Calculated properties

## In2Ga2Se3Te [Cm, monoclinic]
r²SCAN+rVV10 results
ΔEf: -0.58 eV per atom

## BaSr3Mg2As4 [Cm], +1.5% uniaxial strain along [001]
DFT-PBEsol results
volume per atom: 29.2 A^3/atom

## rubidium hydrosulfide [Cmcm, orthorhombic], -2% biaxial strain in the (001) plane
DFT-PBEsol results
energy relative to the unstrained structure: 1.415 meV/atom
avg. in-plane stress (+ = tension): -0.467 GPa

## Cd8S6SeTe [R3m, rhombohedral], +2% uniaxial strain along [0001]
DFT (r2SCAN) results
unit cell dimension a: 4.210 Å
length of lattice vector c: 84.81 Å
D_calc: 4.968 g/cm^3
avg. NN distance rNN: 2.585 Å
shortest bond length from Se to its first coordination sphere: 2.636 Å
longest Se bond length in the first coordination shell: 2.646 Å

## BaCaAg2P2 [P-3m1, trigonal]
r²SCAN-L results
mh* (harmonic average over directions): 0.122 m₀

## GaScO3 [R3c, rhombohedral]
DFT (r2SCAN) results
ΔEf: -2.92 eV per atom

## BaSr2Mg [P4mm, tetragonal]
DFT-PBEsol results
elastic modulus C13: 12.34 GPa
elastic modulus C33: 17.08 GPa
elastic modulus C44: 13.81 GPa
orientationally averaged unscreened plasma frequency: 2.434 eV
free-carrier plasma energy in the ab plane: 2.525 eV
free-carrier plasma energy in the c direction: 2.243 eV

## AlB2N3 [Cm, monoclinic]
HSE06+BSE results
refractive index n at 589 nm with electron-hole interaction: 2.331